{"formula": "NbSiC2", "sg": "R3m", "xc": "PET-OMat-S (machine-learned potential)", "remark": "without LO-TO splitting", "highest Γ-point phonon frequency [1/cm]": 703}